| Crystal | System | Method | Remark | ΔE$_{TS}$ vs. DB⁰ + H$_2$O(g) [eV] |
|---|---|---|---|---|
| near-interface Ga dangling bond with three N back-bonds at SiO$_2$/GaN(1$\bar{1}$00) | 0.7 Å into the GaN from interface 2, total charge 0, reaction: Ga• + H2O → Ga-OH + H | HSE | one path at one site in one model; a doubtful saddle; no saddle lies above both ends; not checked against measurements | 1.59 |
| Ga DB backed by three N atoms near the interface of SiO$_2$ with the polar faces of Al$_{0.25}$Ga$_{0.75}$N | 0.6 Å into the Al0.25Ga0.75N from interface 1, the metal face, (0001), of Al0.25Ga0.75N against SiO2, total charge 0, reaction: Ga• + H2O → Ga-OH + H | RPBE | one path at one site in one model; the released atom ends up bonded, not free; more than one step, with one saddle converged; not checked against measurements | 0.18 |
| silicon dangling-bond defect with one germanium, one oxygen and one silicon neighbor close to the interface of SiO$_2$ on Si$_{0.5}$Ge$_{0.5}$(001) strained to the silicon lattice constant | 0.7 Å into the Si0.5Ge0.5 from interface 2, total charge 0, reaction: Si• + H2O → Si-OH + H | HSE | one path at one site in one model; the bonds that change differ from those named; the released atom ends up bonded, not free; only one step of a longer route, starting from an intermediate; not checked against measurements | 0.88 |